Calculated properties

HSE06-D3(BJ)//r2SCAN+rVV10 predicts that the etch step (*Ge)2(*GeH)GeI + HI(g) → (*Ge)2GeI2 + *GeH2 (HI breaking the Ge-Ge dimer bond) on germanium (100) surface in the 2×1 reconstruction with one hydrogen atom at each end of every dimer (1.28 nm² surface cell) (remark: not checked against measurements) has a binding energy of the reactant to the surface (negative if bound) of -0.32 eV and a product energy relative to the separated reactants of -0.42 eV.
rev-vdW-DF2//r2SCAN+rVV10 gives the etch step (*O)SiF3 + CF2(g) → SiF3-CF2-*O (CF2 inserting into the Si-O back bond; once the site has reacted with 2 HF) on a-SiO2 with 4.1 F atoms/nm² (site Si initially bonded to F (1.56 Å), F (1.57 Å), F (1.57 Å) and O (1.60 Å), breaking the 1.60 Å bond, 1.45 nm² cell) (remark: not checked against measurements; one patch of a glass that a learned potential made; one site of one small amorphous model; the surface is metastable, as it has a lower form) a binding energy of the reactant to the surface (negative if bound) of -0.24 eV and a product energy relative to the separated reactants of -0.41 eV.
RPBE//r2SCAN+rVV10 gives the reaction O-H* + ZnEt2 → O-ZnEt* + C2H6 (first ligand exchange) on hydroxylated α-Al2O3(0001), with 5.1 terminal OH and 5.1 bridging OH per nm² (1.37 nm² cell) (remark: not checked against measurements) an initial-state adsorption energy ΔE_ads (negative if energetically favourable) of 0.54 eV, a net energy change from isolated reactants to isolated products of -1.23 eV, a reaction energy at the best site found, after byproduct desorption and relative to the separated reactants of -0.95 eV, an E(adsorbed products before desorption) − E(separated reactants) of -1.02 eV and an E_des of the gas-phase product of -0.22 eV.
ωB97M-V//r2SCAN+rVV10 gives the etch step *HfF4 + HCl(g) → *HfF4-Cl + H (on 1 O), where Cl is shared with Hf (HCl splitting its H-Cl bond) on amorphous HfO2 with 6.7 F/nm² (one Hf at the site coordinated before the step to O at 1.96, 2.03 and 2.03 Å and F at 2.16, 2.18, 2.25 and 2.43 Å, 1.19 nm² simulation cell) (remark: not checked against measurements; one patch of a glass that a learned potential made; one site of one small amorphous model; the surface is metastable, as it has a lower form) an initial-state adsorption energy E_ads (negative values indicate binding) of -0.56 eV.
r2SCAN+rVV10 predicts that the reaction SiH2Cl2(g) + H* → SiH2Cl* + HCl(g) (exchange with a surface group; the two bonds swap partners) at a surface Si atom on H-terminated 3C-SiC(001)-(2×1) (1.52 nm² surface cell) (remark: not checked against measurements) has a binding energy before reaction (negative if bound) of -0.31 eV, an E(separated products) − E(separated reactants) of 0.85 eV, an energy of reaction from isolated reactants to adsorbed products, before any product desorbs of 0.78 eV and a desorption energy of the gas-phase product of 0.07 eV.
ωB97M-V//r2SCAN+rVV10 predicts that the reaction O-Zr(NMe2)3* + H2O → O-Zr(NMe2)2(OH)* + HNMe2 (co-reactant's ligand exchange; following O-H* + Zr(NMe2)4 → O-Zr(NMe2)3* + HNMe2; the grafted Zr is bonded to one O and two OH of the surface) on hydroxylated (0001) slab of hexagonal La2O3 bearing 10.0 OH per square nanometer of surface (1.20 nm² surface cell) (remark: not checked against measurements) has a binding energy before reaction (negative if bound) of -0.87 eV, an E(separated products) − E(separated reactants) of -0.67 eV, an energy of reaction from isolated reactants to adsorbed products, before any product desorbs of -0.83 eV and a desorption energy of the gas-phase product of 0.16 eV.
HSE06-D3(BJ)//r2SCAN+rVV10 gives the etch step (*N)2SiF2 + HCl(g) → (*N)SiClF2 + *NH (HCl breaking the Si-N back bond; once the site has reacted with 1 HF; the site also has a dative bond to *NH2) on β-Si3N4(0001) with 6.0 NH2 and 6.0 NH per nm² (1.50 nm² cell) (remark: not checked against measurements; a proton is already shared or passed in the adsorbed state) an initial-state adsorption energy E_ads (negative values indicate binding) of -1.10 eV.
r2SCAN+rVV10 predicts that the etch step Cl2(g) → Cl (on a further Si and its neighbour Si) + Cl (on the site's own Si), with the surface's Si-Si parted (the first reaction of Cl2 near the Si-Si chain bond of (*Si)(*SiF)2SiF) on F-terminated Si(110) (one F per surface Si atom) (1.25 nm² surface cell) (remark: not checked against measurements) has a binding energy of the reactant to the surface (negative if bound) of -0.28 eV and a product energy relative to the separated reactants of -1.18 eV.